Calculated properties

## Li2O (lithium oxide) (Fm-3m), (111) surface plane, 10.7 Å thin film
PBEsol results
valence band maximum below the vacuum level: 3.98 eV

## K5SrCaP3 (potassium strontium calcium phosphide) (I-4m2)
PBEsol+D3(BJ) results
remark: doubtful: it includes the strain energy of another functional's geometry
formation energy: -0.54 eV per atom

## intermetallic YGa2 (P6/mmm), neutral Ga-on-Y antisite, simulation box of 24 atoms
PBEsol results
D(E) averaged from about 0.4 eV below to about 0.4 eV above E_F: 0.452 states/eV per atom

## intermetallic LuAuSn, (110)-oriented film, thickness ≈ 7 Å, Hg substituted for the outermost Au
PBE results
WF: 4.24 eV

## B2 IrAl (Pm-3m), (110) surface, 6.3 Å film
PBEsol results
surface energy per unit area: 2.22 J m-2

## RuPdSi4 (R-3m), neutral Ru vacancy, 24-atom cell, from the pure elements
r2SCAN results
ΔE_f: 1.75 eV

## CdCl2-type MgCl2, ultrathin sheet, 3L
r2SCAN+D3(BJ) results
CBM effective mass: 0.37 m_e

## In5AlP6 (indium aluminum phosphide) (Pm)
PBE results
volumetric mass density: 4.286 g/cm^3
mean nearest-neighbour (NN) spacing: 2.509 Å
a-axis lattice constant: 7.199 Å
b lattice parameter: 4.158 Å
length of lattice vector c: 10.18 Å
β (conventional cell): 90.00 deg

## Ga4AsSb3 (R3m), Si incorporated on the As sublattice, substituted fraction x = 1/4
PBE results
a-axis lattice constant: 4.302 Å
length of lattice vector c: 42.35 Å
doped-site bond distance d_avg, averaged over the 4 nearest neighbours: 2.471 Å
ΔV/V (per-atom volumes): -0.573 %

## zinc-blende AlAs (F-43m), (110) surface, 6.0 Å film
PBE+D3(BJ) results
valence band maximum below the vacuum level: 5.41 eV
lab value: AlAs (F-43m): ionisation energy = 6 eV

## B1 CdS, neutral interstitial S, simulation box of 32 atoms
HSE06@PBE results
theoretical largest gap near E_F: 1.040 eV
theoretical ε(lowest unoccupied) − ε(highest occupied): 1.040 eV
lab value: undoped CdS (P63mc): band gap = 2.4 eV (295 K)

## Mg2GeSiN4 (I-4), neutral Si-site vacancy, relative to the pure elements, supercell of 40 atoms
LDA results
remark: doubtful: it includes the strain energy of another functional's geometry
ΔE_f: 12.54 eV